Computed values

PtAuZn6 [#166]
functional: r²SCAN
ρλ product along the least favorable axis: 10.2 ×10⁻¹⁶ Ω m²

Ca2Cu3AgAl4 [#115]
functional: r²SCAN
ρλ product along the least favorable axis: 19.0 ×10⁻¹⁶ Ω m²